Computed values

PET-MAD, by classical dynamics run on Al2CaO4 in P21/m, element: Ca, temperature: 800, vacancies: 2 (remark: an upper limit) finished: log10 of Ca's tracer diffusion coefficient (or its upper limit) at 800 K with 2% of its sites empty, in dynamics under a universal potential = -6.92 cm²/s, log10 of Ca's ionic conductivity (or its upper limit) at 800 K with 2% of its sites empty, in dynamics under a universal potential = -1.86 S/cm